Formula  Space group  Case  Functional  Remark  Result
CdZnSSe  R3m  (11-20) surface, 10.0 Å film  PBEsol  -  electron affinity 4.20 eV
BaSrTiVO6  Pmmm  -  PBE  doubtful: the smearing may have much effect on the result  net magnetic moment 0.10 μB per atom